DFT results

optB88-vdW gives a neutral Sb vacancy (site 3 of 5) in Ga6PSb5 (P1) (24-atom cell, from the pure elements) (remark: doubtful: it includes the strain energy of another functional's geometry) a defect formation energy of 1.07 eV. PET-OMat-S (machine-learned potential) gives a neutral S-on-P antisite in MnPS3 (C2/m) (30-atom cell, from the pure elements) (remark: doubtful: it includes the strain energy of another functional's geometry) a defect formation energy of 2.33 eV. MACE-MPA-0+D3(BJ) (machine-learned potential) predicts that a neutral vacancy on the silver sublattice in In₂CuAgSe₄ (I4̄, tetragonal) (32-atom supercell, referenced to the pure elements) has a defect formation energy of 0.18 eV. DFT-r2SCAN gives a neutral H interstitial in W2C (P-31m) (27-atom cell, W-rich) a defect formation energy of 0.61 eV.